Computed values

Task: estimate the DFT (r2SCAN) result for Ta2TiP [Cmcm].
Answer: nearest-neighbour Ta–P distance 2.52 Å and nearest-neighbour Ti–P distance 2.63 Å